Simulation summary

| crystal | space group | system | method | remark | result | expt. |
|---|---|---|---|---|---|---|
| Y$_6$Pd$_3$In$_{23}$Sn | P2/m | - | DFT (r2SCAN) | - | lattice constant a 6.602 Å; lattice constant b 12.02 Å; lattice constant c 10.43 Å | - |
| Pt2AuCu | P63/mmc | - | hybrid DFT (HSE06) | - | density of states within about 0.2 eV of the Fermi level 0.352 states/eV per atom | - |
| SrPd$_2$Bi | R-3m | - | DFT (r2SCAN) | - | lattice constant a 4.742 Å; lattice constant c 15.44 Å | - |
| RbAlS$_2$ | Ama2 | - | N12-SX | - | calculated band gap 4.34 eV | - |
| cubic Y2O3 | Ia-3 | Ba substituting for Y (site 1 of 2), 1 in 16 | DFT (r2SCAN) | - | net spin moment of the cell 1 μB; largest spin moment on one atom 0.087 μB | - |
| Fe(0001) surface | R-3m | 19.3 Å thick | DFT (PBEsol) | - | mean distance to the nearest neighbour 2.355 Å; distance between the film's outermost nuclei 17.26 Å; shortest distance between two atoms 2.327 Å | - |
| Co3Pt4Ni | I4/mmm | (100) surface, 5.7 Å film | HISS | - | work function 4.88 eV | - |
| monoclinic LaPO$_4$ | - | Cl substituting for O (site 2 of 4), 1 out of 16 | hybrid DFT (HSE06) | doubtful: two programs disagree under PBEsol | lattice constant b 8.217 Å; mean distance from the doped site to its nearest neighbour 2.797 Å | - |
| Rb$_2$CuAuCl$_6$ | I4/mmm | neutral Au monovacancy, supercell of 40 atoms | DFT (r2SCAN) | doubtful | net spin moment of the cell 1 μB | - |
| Mg5Ga2 | C2/c | Cd substituting for Ga, 1 in 8 | OFR2 | - | density of states within about 0.4 eV of the Fermi level 0.332 states/eV per atom | - |
| SrCa$_2$PdAl$_3$Ge$_2$ | Amm2 | - | DFT (r2SCAN) | - | mean distance from Sr to its 15 nearest neighbours 3.367 Å | - |
| Ti$_2$WCu$_4$Al(010) surface | P2$_1$/m | 8.4 Å thick | AM05 | - | density of states within about 0.2 eV of the Fermi level 0.686 states/eV per atom | - |
| Hf5Nb3In4 | Cm | - | OFR2 | doubtful: it includes the strain energy of another functional's geometry | energy of mixing from Nb2In and Hf2In in the Cmcm structure 9.138 meV/atom | - |
| Zr$_4$CuAs(101) surface | P4/mcc | 6.2 Å thick | r2SCAN+SOC | - | work function 3.48 eV | - |
| WRu$_2$Al(110) surface | Fm-3m | 8.6 Å thick | vdW-DF-cx | - | work function 4.84 eV | - |
| CdSnS2 | P63mc | (11-20) surface, 9.9 Å film | DFT-LDA | - | electron affinity 4.05 eV | - |
| Pd$_5$AuInBi | Immm | - | DFT (PBEsol) | - | volume 16.6 Å³/atom | - |
| Y$_6$AsBi$_3$Sb$_2$ | C2 | - | DFT (r2SCAN) | - | volume 29.8 Å³/atom | - |
| CdO | Fm-3m | - | r2SCAN+D3(BJ) | - | formation energy -1.29 eV/atom | formation enthalpy -258.2 kJ/mol (fcc, 298 K) |
| PbSnSTe | Cm | - | hybrid DFT (HSE06) | - | volume 30.1 Å³/atom | - |
| La$_6$Ru$_2$Zn | C2/m | - | DFT (PBEsol) | without LO-TO splitting | highest zone-center phonon 160 cm-1 | - |
| Mg$_2$YAs$_2$ | - | (11-20)-oriented film, approximately 11 Å thick, indexed in the unit cell of the ordered structure | DFT (PBEsol) | - | density of states within about 0.2 eV of the Fermi level 0.430 states/eV per atom | - |
| KCu$_3$Se$_2$ | C2/m | neutral Se monovacancy (6-fold site), supercell of 36 atoms | DFT (r2SCAN) | - | mean outward shift of the defect site's first shell of neighbours -0.207 Å; largest shift of a host atom 0.861 Å | - |
| Mg$_2$Cd$_2$Hg$_4$Te$_7$Se | I4mm | - | mBEEF | doubtful: it includes the strain energy of another functional's geometry | formation energy -0.30 eV/atom | - |
| MnZn$_2$N$_3$(110) surface | Cmc2$_1$ | 9.4 Å thick | DFT (r2SCAN) | not the ground state | surface energy 1.57 J/m2 | - |
| InAl$_2$P$_2$Sb | Cm | N substituting for P (next to 3 Al and 1 In), 1 out of 12 | r2SCAN+D4 | - | substitution energy 0.50 eV | - |
| BaMgS$_2$(001) surface | Pmmn | 9.4 Å thick | hybrid DFT (HSE06) | - | ionization potential 4.99 eV | - |
| ScSbTe | Pnma | (010) surface, 8.1 Å film | DFT (r2SCAN) | - | work function 4.72 eV | - |
| KSr$_2$Nb$_3$O$_9$ | P-3m1 | Ca substituting for Sr, 1 out of 4 | BEEF-vdW | - | density of states within about 0.4 eV of the Fermi level 0.224 states/eV per atom | - |
| LaZrSbO6 | P312 | (11-20) surface, 10.8 Å film | hybrid DFT (HSE06) | - | calculated smallest direct gap 4.562 eV | - |
| Magnéli phase Ti$_5$O$_9$ | - | C substituting for O (site 8 of 9), 1 out of 18 | hybrid DFT (HSE06) | doubtful: the cell isn't fully relaxed | density of states within about 0.4 eV of the Fermi level 0.006 states/eV per atom; net spin moment of the cell 2 μB; largest spin moment on one atom 0.701 μB | - |
| RuZn$_4$(110) surface | I4/m | 8.8 Å thick | DFT (r2SCAN) | - | work function 3.53 eV | - |